We ran PET-OMAD-S (machine-learned potential) on a Hf_Ca center in CaLaPd5P2 in P4/mmm (1 in 4) and found that its substitution energy is -0.85 eV.
We ran HSE12s on Sc2LiAl2 in P4/mbm and found that its cell volume per atom is 20.3 Å³ per atom.